First-principles data

1T-SiTe2 (P-3m1), Mn substituting for Si, 1 in 9 by rev-vdW-DF2 -> spin polarization near the Fermi level -4.79 %, largest atomic spin magnetic moment 2.784 Bohr magnetons
barium gallium antimonide (Ba<sub>5</sub>Ga<sub>2</sub>Sb) (#69), neutral point defect Va<sub>Sb</sub>, 32-atom simulation cell, with respect to the elemental phases by PBEsol -> E<sub>f</sub> 3.12 eV
K2PbHfSe4 (P2/m), neutral K vacancy (site 1 of 2), 32-atom cell, from the pure elements by PET-OMat-S (machine-learned potential) -> E<sub>f</sub> 1.83 eV
Hf10In3Sb3 (P-62m), Sn substituting for In, 1 in 6 by PBEsol -> DOS within ~0.4 eV of E<sub>F</sub> 0.644 states/eV per atom
La4Ag3Cu (P4/mmm), (110) surface, 10.5 Å film by HSE06 -> computed electronic band gap 0.00 eV
RuCo<sub>2</sub>Cu intermetallic (#119), (100)-oriented surface, film thickness 5.3 Å by PBEsol -> WF 4.86 eV
Ti<sub>3</sub>RhPt<sub>2</sub> intermetallic, film, in (110) orientation,, ~8 Å slab cut parallel to {110} of the tetragonal parent structure, with Pd occupying the outermost Pt sites by HSE06 -> computed electronic band gap 0.00 eV
TaW2SnS8, P substituting for S (next to 3 W) in a sheet, 1 in 32 by WC (remark: doubtful: it includes the strain energy of another functional's geometry) -> substitution energy E<sub>sub</sub> 1.72 eV
W (#229), point defect Ta<sub>W</sub>, site fraction 1/32 by r2SCAN+rVV10 -> DOS within ~0.4 eV of E<sub>F</sub> 0.430 states/eV per atom
magnesium lanthanum iridium silicide (MgLaIrSi<sub>2</sub>) (#119) by r2SCAN+rVV10 -> DOS within ~0.2 eV of E<sub>F</sub> 0.420 states/eV per atom
lanthanum vanadium iridium silicide (La<sub>2</sub>VIr<sub>4</sub>Si<sub>3</sub>) (#115), neutral point defect Va<sub>Ir</sub> (site 2 of 3), 30-atom simulation cell, with respect to the elemental phases by HSE06 (remark: doubtful: it includes the strain energy of another functional's geometry) -> E<sub>f</sub> 3.15 eV
NbPtAu intermetallic (#63), (001)-oriented surface, film thickness 4.6 Å by PBEsol -> WF 4.90 eV
Ta2MoCN2 (Pm) by HSE06 -> computed electronic band gap 0.00 eV
α-V<sub>2</sub>Cu<sub>3</sub>O<sub>8</sub> by vdW-DF (remark: doubtful: the moment doesn't fit the electron count, so bands are partly filled on this k-mesh) -> largest atomic spin magnetic moment 0.530 Bohr magnetons
silver indium selenide (AgInSe<sub>2</sub>) (#166), point defect Ti<sub>In</sub>, site fraction 1/7 by r2SCAN -> cell length a 3.948 angstrom, cell parameter along the c axis 19.84 angstrom, mean dopant–neighbour distance over the 6 closest atoms 2.629 angstrom, relative change in mean atomic volume -1.092 %
Rb<sub>3</sub>HCl<sub>2</sub>, film, in (11-20) orientation,, approx. thickness: 9 Å, orientation: {110} (parent cubic basis) by r2SCAN -> E<sub>vac</sub> − E<sub>VBM</sub> 3.93 eV
Mg3RhAg2, (101) film, about 9 Å thick (on the ordered crystal's own axes) by HSE12s+SOC -> computed electronic band gap 0.00 eV
CaPtPb2O6 (Cmmm), neutral Ca-on-Pb antisite, 30-atom cell by HSE06 -> DOS within ~0.4 eV of E<sub>F</sub> 0.331 states/eV per atom
platinum zinc silicide (Pt<sub>7</sub>ZnSi<sub>2</sub>) (#139), (100)-oriented surface, film thickness 5.9 Å by HSE06 -> computed electronic band gap 0.00 eV
hcp Ba(10-10) slab, film thickness 15.0 Å by LDA -> DOS within ~0.2 eV of E<sub>F</sub> 1.699 states/eV per atom
α-PbO<sub>2</sub>, point defect Ni<sub>Pb</sub>, site fraction 1/8 by mBEEF -> computed gap between the highest occupied and lowest unoccupied levels 0.000 eV
cesium chromium telluride (CsCrTe<sub>2</sub>) (#160) by MS-B86bl -> computed widest band gap in the vicinity of the Fermi level 0.678 eV, computed gap between the highest occupied and lowest unoccupied levels 0.678 eV
SnPb<sub>2</sub>S<sub>2</sub>Te (#156), neutral point defect Sn<sub>Pb</sub> (site 2 of 4), 36-atom simulation cell, with respect to the elemental phases by PET-OMat-S (machine-learned potential) -> E<sub>f</sub> 0.19 eV
calcium bismuth fluoride (Ca<sub>2</sub>BiF) (#14) by vdW-DF3-opt1 -> harmonic average of the effective mass of holes over crystal directions 0.250 m_e